First-principles data

r²SCAN+rVV10 run on tetragonal BiAg₂CaSb in P4/nmm finished: L* value = 72, a* (CIELAB colour) = 1, CIELAB b* = -7, chroma C* = 7